loss of a C atom from CHC* to the Ru(0001) surface, leaving CH* + C*; optB88-vdW//rev-vdW-DF2 (remark: not checked against measurements); reaction energy at infinite separation of the adsorbed species -0.32 eV
surface reaction MoO(acac)(ads) → Mo(acac)(ads) + O(ads) on Mo(111), acac: acetylacetonate; optB88-vdW//rev-vdW-DF2 (remark: this method puts whole depositions too far uphill); reaction energy at infinite separation of the adsorbed species 0.32 eV